{"compound": "monoclinic TiZrHfTe3Se3", "space_group": "Cm", "method": "rev-vdW-DF2", "volume [Å³ per atom]": 26.5}
{"compound": "rhombohedral HCoO2", "space_group": "R-3m", "system": "neutral Co vacancy, 64-atom cell", "method": "DFT (PBEsol)", "remark": "doubtful: the moment doesn't fit the electron count, so bands are partly filled on this k-mesh", "total magnetic moment per cell [μ_B]": 1.556, "highest spin magnetic moment among all atomic sites [μ_B]": 0.214}